Calculated properties

When tetragonal Cl2MnN2Pr2 [I4/mmm] is calculated with PBEsol, the mean density of states in a window of roughly ±0.2 eV centred on EF is 2.328 states/eV per atom, the spin polarisation near the Fermi level is 82.04 % and the largest atomic spin magnetic moment is 2.457 Bohr magnetons.